Simulation summary

atomic H adsorbed on Si-terminated tetragonal WSi2(112) precovered with 7.2 Si per nm² (1.24 nm² cell) was studied in rev-vdW-DF2 (remark: the surface itself rearranges; an adsorbed state may be short-lived), where its net Bader charge of the adsorbate equals -0.61 e, its change in work function due to adsorption equals -0.15 eV and its top harmonic vibrational frequency of the adsorbed species equals 2063 cm-1. Within r²SCAN+rVV10, the reaction AsH2* → AsH* + H* (decomposition of an adsorbed fragment; the group's H moves to a surface Sb atom that is three or more bonds from its site, and its As atom bonds to a surface Ga atom that is two bonds from its site) at two bonded surface atoms (Ga-AsH2 and Sb-H) on otherwise uncovered (110) surface of GaSb (slab model with a 1.58 nm² lateral cell) (remark: the surface rearranged as it relaxed) is found to have an interatomic distance of the newly created H-Sb bond in the reaction product of 1.70 Å and an interatomic distance of the newly created As-Ga bond in the reaction product of 2.43 Å.